First-principles data

Calculations on FeGaAl2 (P42/mnm) with DFT (PBE) yield an a-axis length of 6.242 Å and a lattice constant c of 6.473 Å.

With DFT (PBEsol), we obtain for ordered Hf0.5Ti0.5VO4 (P2, #3) an a-axis length of 5.378 Å, a b-axis lattice constant of 5.389 Å, a lattice constant c of 5.491 Å, a density ρ of 5.448 g/cm^3, an average nearest-neighbor distance of 1.917 Å and a β (conventional cell) of 119.1 deg.

With PBE+U, we obtain for Cd2FeGaO5 (Cc, #9) an a-axis length of 15.52 Å, a b-axis lattice constant of 5.702 Å, a lattice constant c of 5.506 Å and a β (conventional cell) of 110.6 deg.

With DFT (PBEsol), we obtain for CoZnAsBr (R3m, #160) (biaxial ε_∥ = -1.2%, (0001) plane) an a-axis length of 3.456 Å, a lattice constant c of 22.26 Å, a density ρ of 6.038 g/cm^3, an average nearest-neighbor distance of 2.309 Å, a minimum first-shell coordination distance d_min of Br of 2.369 Å and a distance from bromine to the furthest atom in its first coordination sphere of 2.587 Å.

With DFT (PBE), we obtain for Ho3Ag3Mn2S8 (P-4, #81) an a-axis length of 5.728 Å and a lattice constant c of 12.21 Å.

With DFT (PBE), we obtain for wurtzite tin carbide (biaxial ε_∥ = -0.75%, (0001) plane) an a-axis length of 3.564 Å, a lattice constant c of 5.894 Å, a density ρ of 6.697 g/cm^3, an average nearest-neighbor distance of 2.187 Å, a minimum first-shell coordination distance d_min of C of 2.187 Å and a distance from carbon to the furthest atom in its first coordination sphere of 2.205 Å.

With PBE+U, we obtain for KCo2SnF9 (C2/c, #15) an a-axis length of 7.419 Å, a b-axis lattice constant of 12.82 Å, a lattice constant c of 7.867 Å and a β (conventional cell) of 95.80 deg.

Calculations on LuFeCrO4 (R3m, #160) with DFT (PBE) yield an a-axis length of 3.439 Å, a lattice constant c of 25.18 Å, a density ρ of 6.700 g/cm^3, an average nearest-neighbor distance of 2.016 Å, a minimum first-shell coordination distance d_min of O of 1.967 Å and a distance from oxygen to the furthest atom in its first coordination sphere of 2.047 Å.

With DFT (PBE), we obtain for IrCo2 (P3m1) (-3% biaxial strain in the (0001) plane) an a-axis length of 2.564 Å, a lattice constant c of 12.52 Å, a density ρ of 14.45 g/cm^3, an average nearest-neighbor distance of 2.513 Å, a minimum first-shell coordination distance d_min of Co of 2.456 Å and a distance from cobalt to the furthest atom in its first coordination sphere of 2.626 Å.

With r2SCAN meta-GGA, we obtain for Si2CGe (I-42d) (-1% biaxial strain in the (001) plane) an a-axis length of 4.921 Å, a lattice constant c of 9.715 Å, a density ρ of 3.975 g/cm^3, an average nearest-neighbor distance of 2.041 Å, a minimum first-shell coordination distance d_min of C of 1.941 Å and a distance from carbon to the furthest atom in its first coordination sphere of 1.941 Å.

With DFT (PBE), we obtain for In2GaAs2Sb (Imm2, #44) (biaxial ε_∥ = -0.75%, (001) plane) an a-axis length of 4.338 Å, a b-axis lattice constant of 4.361 Å, a lattice constant c of 18.75 Å, a density ρ of 5.347 g/cm^3, an average nearest-neighbor distance of 2.636 Å and a minimum first-shell coordination distance d_min of As of 2.561 Å.

Calculations on ordered InAs0.75Sb0.25 (Cm, #8) (biaxial ε_∥ = +2%, (001) plane) with DFT (PBEsol) yield an a-axis length of 16.57 Å, a b-axis lattice constant of 4.464 Å, a lattice constant c of 7.511 Å, a density ρ of 5.500 g/cm^3, an average nearest-neighbor distance of 2.674 Å and a minimum first-shell coordination distance d_min of As of 2.651 Å.